| formula | space group | system | theory | remark | result | experiment |
|---|---|---|---|---|---|---|
| MgCdSSe | Pmn21 | (100) surface, 6.2 Å film | DFT (LDA) | doubtful: it includes the strain energy of another functional's geometry | specific surface energy 0.55 J m⁻² | - |
| Ir3RhAl6 | P3m1 | - | TPSS | - | electronic density of states near the Fermi level (within about 0.4 eV) 0.472 states/eV per atom | - |
| hexagonal CrRh₅ | No. 189 | (10-10) surface, 16.0 Å thick film | DFT-PBEsol | - | electronic density of states near the Fermi level (within about 0.2 eV) 1.382 states/eV per atom | - |
| orthorhombic CaLa₂Ni₂ | No. 65 | (100) surface, 6.2 Å thick film | HISS | doubtful: it includes the strain energy of another functional's geometry | specific surface energy 0.81 J m⁻² | - |
| monoclinic Cd₂Hg₂Mg₅ZnSe₁₀ | No. 6 | - | PET-OMAD-S (machine-learned potential) | - | polycrystalline transverse sound velocity 1.665 km s⁻¹; ΘD (elastic) 187.0 K | - |
| rhombohedral LiLa₂FeO₆ | No. 148 | F replacing O, substituted fraction x = 1/24 | hybrid DFT (HSE06) | not the ground state; doubtful | calculated widest gap in the density of states around EF 1.818 eV | - |
| WMo2Ge6 | Immm | (010) surface, 4.1 Å film | DFT (r2SCAN) | - | specific surface energy 1.54 J m⁻² | - |
| monoclinic Sr₂InSn | No. 11 | Ca replacing Sr (next to 4 In and 3 Sn), substituted fraction x = 1/16 | hybrid DFT (HSE06) | - | electronic density of states near the Fermi level (within about 0.4 eV) 0.418 states/eV per atom | - |
| tetragonal NbVMo₆ | No. 123 | Ti replacing Nb, substituted fraction x = 1/4 | DFT (r2SCAN) | - | lattice parameter a 4.443 Å; c-axis lattice parameter 6.287 Å; avg. dopant–NN distance (8 neighbors) 2.735 Å; lattice volume change on a per-atom basis -0.439 % | - |
| Mo3Ru2Ni | P-6m2 | neutral Ru vacancy, 54-atom cell | hybrid DFT (HSE06) | - | electronic density of states near the Fermi level (within about 0.4 eV) 0.652 states/eV per atom | - |
| PtSi2 | Fm-3m | Al substituting for Pt, 1 in 16 | DFT-PBEsol | - | substitution energy E_sub 2.97 eV | - |
| Ti6ZnBi | Pm-3 | - | PBEsol+DMFT | - | largest persistent d-electron local moment in the paramagnet 0.295 Bohr magnetons; max. d-shell μ_inst 1.711 Bohr magnetons | - |
| monoclinic Mg₂Cd₃STe₄ | No. 8 | Cu replacing Cd (site 1 of 3), substituted fraction x = 1/9 | DFT (r2SCAN) | doubtful | net magnetic moment of the simulation cell (spin only) 0.500 Bohr magnetons; maximum site-projected spin moment 0.143 Bohr magnetons | - |
| rhombohedral RuTlF₆ | No. 166 | - | SevenNet-0 (machine-learned potential) | - | lowest zone-centre optic mode frequency (negative when imaginary) -51.16 cm-1 | - |
| orthorhombic MgCdAgCu | No. 22 | - | vdW-DF | - | electronic density of states near the Fermi level (within about 0.4 eV) 0.270 states/eV per atom | - |
| tetragonal MgTl₂SiSe₄ | No. 121 | (100) surface, 11.9 Å thick film | hybrid DFT (HSE06) | - | specific surface energy 0.14 J m⁻² | - |
| monoclinic Ga₃PAs₂ | No. 5 | (100) surface, 17.8 Å thick film | MS0 | doubtful: it includes the strain energy of another functional's geometry | specific surface energy 0.79 J m⁻² | - |
| tetragonal NbZnGa | No. 129 | (100) surface, 9.2 Å thick film | hybrid DFT (HSE06) | doubtful: it includes the strain energy of another functional's geometry | specific surface energy 2.07 J m⁻² | - |
| hexagonal Hf₅Ge₃ | No. 193 | Sc replacing Hf (8-fold site), substituted fraction x = 1/20 | hybrid DFT (HSE06) | - | substitution energy E_sub -0.16 eV | - |
| 2H-SnS₂ | No. 164 | freestanding sheet, 3-layer | PBEsol+D3(BJ) | - | ionization energy 6.75 eV | SnS2 (P-3m1): ionisation energy = 6.44 eV (single crystal, 300 K, slight surface contamination, possible band bending, XPS) |
| monoclinic Ti₅Co₆Cu | No. 12 | neutral missing Co atom (13-fold site), vs. pure elements, 24 atoms/cell | PET-OMat-S (machine-learned potential) | - | formation enthalpy 0.78 eV | - |
| HfZr₂S₃Se₃ | - | neutral missing Zr atom (site 2 of 2) in a sheet, vs. pure elements, 27 atoms/cell | DFT (r2SCAN) | - | formation enthalpy 6.98 eV | - |
| orthorhombic FeAsO₄ | No. 31 | (100) surface, 8.7 Å thick film | DFT-PBEsol | not the ground state | specific surface energy 0.57 J m⁻² | - |
| Pb3SnS2Se2 | Pmm2 | As substituting for Se (next to 6 Pb), 1 in 8 | DFT-PBEsol | - | substitution energy E_sub 1.47 eV | - |
| BaCaZn | P4/nmm | (110) surface, 5.4 Å film | HSE12s | - | calculated band gap 0.00 eV | - |
| Rh2In2Sn | P-3m1 | (10-10) surface, 3.8 Å film | DFT-PBEsol | - | specific surface energy 1.50 J m⁻² | - |
| AuAg3 | I4/mmm | neutral Ag vacancy (site 2 of 2), 32-atom cell, Au-rich | PET-OMAD-S (machine-learned potential) | - | formation enthalpy 0.90 eV | - |
| orthorhombic BaTeS₃ | No. 62 | (001) surface, 22.0 Å thick film | SG4 | - | calculated band gap 1.92 eV | - |
| tetragonal Pd₃Au₄Bi | No. 139 | neutral missing Au atom, vs. pure elements, 32 atoms/cell | SOGGA | doubtful: it includes the strain energy of another functional's geometry | formation enthalpy 1.32 eV | - |
| trigonal SnGe₅ | No. 164 | neutral missing Sn atom, 36-atom host supercell | hybrid DFT (HSE06) | - | electronic density of states near the Fermi level (within about 0.4 eV) 0.146 states/eV per atom | - |
| monoclinic Mo₂CoNi₃Si₆ | No. 6 | - | DFT (r2SCAN) | - | electronic density of states near the Fermi level (within about 0.4 eV) 0.491 states/eV per atom; mixing enthalpy with respect to R3m MoNi₂Si₃ and R3m MoCo₂Si₃ 11.18 meV per atom | - |
| tetragonal SrCoZnP | No. 129 | (101) surface, 7.0 Å thick film | DFT-PBEsol | - | electronic density of states near the Fermi level (within about 0.2 eV) 0.549 states/eV per atom; maximum site-projected spin moment 0.000 Bohr magnetons | - |